Computed values

According to r2SCAN+rVV10, (cyclopentadienyl)tris(dimethylamido)hafnium adsorbed on bare amorphous HfO2 substrate (cell footprint 1.19 nm²) (remark: crowded by its periodic images; one patch of a glass that a learned potential made) has a closest N···Hf contact, N of the molecule to Hf of the surface of 2.19 Å, a closest Hf···O contact, Hf of the molecule to O of the surface of 2.18 Å, a closest C···Hf contact, C of the molecule to Hf of the surface of 2.70 Å, a maximum Hf-N bond elongation upon adsorption of 14 % and a net charge of the adsorbed molecule by Bader charge analysis of 0.17 e.